Na2Zn2C12O12·2H2O (P21/c) by HSE06 => calculated least direct gap 4.58 eV
InV2N (P63/mmc) by PBEsol => density 7.49 g/cm³, energy above competing phases 111 meV/atom, states at Fermi level 0.74 per eV per atom
(001)-oriented CoLaSb2 surface (P4/nmm) by r2SCAN+rVV10 => surface energy 1.05 J/m2
P2S7 (P-1) by r2SCAN+rVV10 => volume 23.9 Å³/atom
Rh3Pr3Li (Cmcm) by r2SCAN, from the Fermi surface => mean plasma frequency 2.89 eV
Pt3SmS4 (Pm-3n) by r2SCAN => density 9.63 g/cm³, energy above competing phases 69 meV/atom, states at Fermi level 0.41 per eV per atom
(211)-oriented cubic niobium stannide surface by r2SCAN => adsorption energy of whole CH4 in r2SCAN -0.30 eV
Bi7V8ReO32 (P1) by HSEsol (remark: the magnetic order is undecided) => largest atomic moment 1.33 μB, magnetisation 0.07 T, lead of parallel spins over the best other order 17 meV per magnetic atom
(211)-oriented Pb2Pt surface (I4/mcm) by PBEsol => work function 4.05 eV
gamma titanium monoaluminide by r2SCAN => root-mean-square Fermi velocity 3.85 10⁵ m/s, plasma frequency along a 4.50 eV, plasma frequency along b 4.50 eV, plasma frequency along c 3.68 eV
(130)-oriented CdY4S2 surface (Cmcm) by r2SCAN+rVV10 => work function 3.25 eV
(401)-oriented Sb2AsSe surface (Cm) by r2SCAN+rVV10 => surface energy 0.28 J/m2
calcite-type cadmium(II) carbonate by r2SCAN+rVV10 => density 5.05 g/cm³, energy above competing phases -190 meV/atom, cohesive energy 5.04 eV/atom [experiment: density = 5.024 g/cm³ (otavite, X-ray cell)]
ilmenite-type ZnSnO3 (R-3) by r2SCAN => electronic permittivity by r2SCAN 4.35
4H-carborundum, B_C center by the study of a defect (r2SCAN, against HSE06's band edges) => defect's formation energy in mid-gap, under the growth that favours it 1.32 eV
Sn15Mg16AsO48 (R3) by r2SCANh (remark: the magnetic order is undecided) => largest atomic moment 0.17 μB, magnetisation 0.01 T
Co2PuB2 (I4/mmm) by PBEsol => volume 11.3 Å³/atom
Ru11PdO48 (C2) by r2SCAN+rVV10 => volume 14.3 Å³/atom
Sc(TeO3)F (P21/m), (001) surface by r2SCAN => surface energy 0.65 J/m2
Ga5CuSe8 (C2) by HSE06 => calculated band gap 1.35 eV
(101)-oriented ReWHf surface (Imma) by r2SCAN => surface energy 3.33 J/m2
Na4AsO5H (Pnma) by r2SCAN+rVV10 => bulk modulus 54 GPa
AlAuY (Pnma) by r2SCAN => density 8.35 g/cm³, energy above competing phases -60 meV/atom, cohesive energy 4.60 eV/atom, states at Fermi level 0.51 per eV per atom
LiSn2P2 (R-3m) by vdW-DF3-opt2 => volume 21.8 Å³/atom